First-principles data

CuInGa3 (space group P21/m) / r2SCAN / ε″ (interband, 0.5 eV): 149 / ε″ (interband, 0.75 eV): 147 / ε″ (interband, 1 eV): 108 / ε″ (interband, 1.25 eV): 72 / ε″ (interband, 1.5 eV): 50 / ε″ (interband, 2 eV): 28
In (indium metal) (space group R-3m, rhombohedral) / r2SCAN / ε″ (interband, 3 eV): 3.6 / ε″ (interband, 5 eV): 0.79
Ga1 S3 Sn1 (space group P21, monoclinic) / r2SCAN+rVV10 / ε″ (interband, 3 eV): 5.8 / ε″ (interband, 5 eV): 9.1
Pd3 Sn1 Sr3 (space group Cmcm, orthorhombic) / r2SCAN / ε″ (interband, 0.5 eV): 67 / ε″ (interband, 0.75 eV): 47 / ε″ (interband, 1 eV): 31 / ε″ (interband, 1.25 eV): 20 / ε″ (interband, 1.5 eV): 16 / ε″ (interband, 2 eV): 10